DFT results

Crystal  Case  Functional  Remark  Result
the aqueous cleavage of the Si-C bond of SiF3-CH2F (a cluster model of a low-k film, as made or after a plasma) by F⁻  3 further explicit waters, etchant at 1 mol/L, associative path  ωB97M-V/C-PCM//B3LYP-D4  this method missed its lab check; no saddle was found, so a constrained structure stands in for it  ΔG‡(TS1) vs. separated reactants (Si–F formation, 25 °C) 38.4 kJ mol⁻¹
the aqueous cleavage of the Si-N bond of Si(SiH3)2(NH2)-NHSiH3 (a cluster model of silicon-rich nitride) by water (helped by H3PO4)  3 further explicit waters, etchant at 1 mol/L, associative path  LC-ωPBE-D3(BJ)/SMD//B3LYP-D4  this method missed its lab check; no saddle was found, so a constrained structure stands in for it  ΔG‡(TS1) vs. separated reactants (Si–O formation, 25 °C) 13.6 kJ mol⁻¹; Gibbs free energy of TS6 (Si-N bond cleavage) relative to the separated reactants at 25 °C -11.2 kJ mol⁻¹
the aqueous cleavage of the Ge-N bond of GeF3-NHGe(OH)3 (a cluster model of the oxidised surface of a nitride of Ge) by OH⁻  3 further explicit waters, etchant at 1 mol/L, associative path  ωB97M-V/C-PCM//B3LYP-D4  this method missed its lab check; no saddle was found, so a constrained structure stands in for it  ΔG‡(TS1) vs. separated reactants (Ge–O formation, 25 °C) -14.2 kJ mol⁻¹
aqueous reaction of water with the SiO2 model cluster SiF3-OSiH3 that breaks the Si–O bond  2 further explicit waters, in pure water, associative path  r²SCAN-D4/SMD//B3LYP-D4  this method missed its lab check; no saddle was found, so a constrained structure stands in for it  ΔG‡(TS1) vs. separated reactants (Si–O formation, 25 °C) 19.9 kJ mol⁻¹